Calculated properties

α-Al2O3 (R-3c), interstitial N, charge +1, spin 1, about C1 symmetry, nucleus: O with 4 Al at 1.89 to 1.99 Å, 2.47 Å from the atom with the most spin
functional: HSE06
remark: a lower, rearranged state exists; the ground state is unsure
atomic p spin population ρ$_p$ (PAW sphere): 0.030 electrons